Simulation summary

clean Cu(111) + 9.1 O/nm², recoil ejection of CuO from the surface, whole-group outward normal kick of CuO (shared ligands counted), surface bonds 6 Cu-Cu + 1 Cu-O + 2 O-Cu, Cu depth 0.75 Å below the highest atom, 0.66 nm² cell at 0 K
functional: r2SCAN molecular dynamics
remark: not checked against measurements; may be off, as the trajectory didn't conserve energy well
residual outward E_trans of escaped CuO (est., E_recoil = 11.09 eV): 1.08 eV